First-principles data

When an In atom (bonded to 6 O; 3.87 Å from the defect) at an O vacancy with one H 3.8 Å away (charge -1; as H on metal; the missing O was bonded to 3 In and 1 Zn; the metals nearest to the vacant site are Zn at 1.8 Å, In at 1.8 Å, In at 2.2 Å, Zn at 2.9 Å and In at 3.2 Å) in amorphous In-Zn oxide (In:Zn = 2:1) is calculated with r²SCAN (remark: not checked against measurements; a learned potential made the glass; it may ionize in a larger cell; metals trap two of the electrons, and in HSE06 such forms are almost never as stable as charge +1; without the cell's charged background, about 0.2 eV higher per unit of positive charge; with the core hole its sign may differ), the initial-state indium 1s core-electron binding energy minus its mean value in the film without defects is -0.29 eV and the ΔEB(In 1s, initial state) with respect to the same site in the defect-free cell is 0.15 eV.

We ran r²SCAN on an In atom (bonded to 6 O; 3.86 Å from the defect) at an O vacancy with one H 2.3 Å away (charge -1; as H on metal; the missing O was bonded to 3 In; the metals nearest to the vacant site are In at 1.3 Å, In at 2.0 Å, In at 2.5 Å, In at 3.7 Å and In at 3.8 Å) in indium gallium oxide (amorphous, 3 In per 1 Ga) (remark: not checked against measurements; a learned potential made the glass; the structure isn't a minimum in HSE06; it may ionize in a larger cell; metals trap two of the electrons, and in HSE06 such forms are almost never as stable as charge +1; without the cell's charged background, about 0.2 eV higher per unit of positive charge; with the core hole its sign may differ) and found that its initial-state indium 1s core-electron binding energy minus its mean value in the film without defects is -0.59 eV and its ΔEB(In 1s, initial state) with respect to the same site in the defect-free cell is -0.06 eV.

When an In atom (bonded to 5 O; 2.64 Å from the defect) at interstitial H (charge +1; as a hydroxyl; nearest metals In at 2.5 Å, In at 2.6 Å, In at 2.7 Å, In at 2.7 Å and Ga at 3.2 Å) in amorphous In-Ga oxide (In:Ga = 2:1) is calculated with r²SCAN (remark: not checked against measurements; a learned potential made the glass; without the cell's charged background, about 0.2 eV higher per unit of positive charge; with the core hole its sign may differ), the initial-state indium 1s core-electron binding energy minus its mean value in the film without defects is 0.08 eV and the ΔEB(In 1s, initial state) with respect to the same site in the defect-free cell is 0.06 eV.